Computed values

## α-cristobalite SiO2(101) with 4.9 single silanols per nm², loss peak (mostly the O-H stretch of hydrogen-bonded OH bonded to Ge; the higher in wavenumber of 2 such) in the infrared difference spectrum (after less before, reacting groups only, field normal to the surface, 20 cm-1 line width) of the step Ge-O-H* + HfCl4 → Ge-O-HfCl3* + HCl (earlier: GeCl4 binds at O-H and loses Cl as HCl, then H2O replaces the grafted group's Cl with OH, releasing HCl (three times)), 1.6 nm² cell
r2SCAN+rVV10 results
remark: such values missed their lab check in r2SCAN+rVV10; the product may have lower forms
ν̃_harm: 3520 cm-1